First-principles data

According to r2SCAN on r2SCAN+rVV10 geometries, a surface Ge atom (bonded to 3 Ge, and to Br of the adsorbate; 0.5 Å below the adsorbate-free surface's top heavy atom) beside reacted HBr (split into Br (on Ge) and H (on Ge)) on clean (100) surface of germanium with p(2×2) ordering of buckled dimers (coverage 0.78 per nm²) (remark: other products may be lower) has a Bader atomic charge q(Ge) in the electronic ground state of 0.35 e and a Bader charge of Ge with the core hole (hole charge included) of 0.06 e.